- bare monoclinic ZrO2(001), ordered monolayer of C6H6O (R-OH → RO* + H*, R = phenyl, H* on a surface anion), 3.73 molecules per nm², 1 per cell: r2SCAN+rVV10 on rev-vdW-DF2 geometries (remark: this kind of calculation missed its lab check; such changes were mostly too negative; the surface may rebuild to a lower form) ΔWF upon coating (vacuum-level offset, band bending not included) -0.68 eV
- bare Ni(111), ordered monolayer of the thiol C8H18S (R-SH → RS* + ½ H2, R = octyl), 3.85 molecules per nm², 1 per cell: rev-vdW-DF2 (remark: this kind of calculation missed its lab check; such changes were mostly too negative) work function shift ΔΦ on coating -1.37 eV
- uncoated RuAl(110) substrate, ordered monolayer of the carboxylic acid C5H10O2 (R-COOH → RCOO* + ½ H2, R = butyl), 5.32 molecules per nm², 2 per cell: r2SCAN+rVV10 on rev-vdW-DF2 geometries (remark: this kind of calculation missed its lab check; r2SCAN+rVV10's magnetism here may be an artefact; such changes were mostly too negative) work function shift ΔΦ on coating -1.65 eV
- bare tetragonal SrTiO3(001), SrO-ended, ordered monolayer of the phosphonic acid C12H27O3P (R-PO(OH)2 → RPO3H* + H*, R = dodecyl, H* on a surface anion), 3.3 molecules per nm², 1 per cell: r2SCAN+rVV10 on rev-vdW-DF2 geometries (remark: this kind of calculation missed its lab check; such changes were mostly too negative; protons moved, so the layer isn't quite the equation's product; includes a rearrangement of the surface) ΔWF upon coating (vacuum-level offset, band bending not included) 1.69 eV